Calculated properties

trimethyl(pyrrolidino)silane adsorbed on amorphous SiO2 with 4.1 OH per nm² (coverage 0.69 per nm², intact) was studied in rev-vdW-DF2//r2SCAN+rVV10 (remark: the same calculation in r2SCAN+rVV10 missed its lab check; one small patch, and a learned potential made the glass; the surface is metastable, as it has a lower form; at best metastable, as a reacted form is lower in r2SCAN+rVV10), where its adsorption energy (negative if bound) equals -1.12 eV.
MoO2Cl2 adsorbed on diamond(100)-(2×1), with one H on each dimer atom (coverage 0.99 per nm², intact) was studied in rev-vdW-DF2//r2SCAN+rVV10 (remark: not checked against measurements), where its adsorption energy (negative if bound) equals -0.31 eV.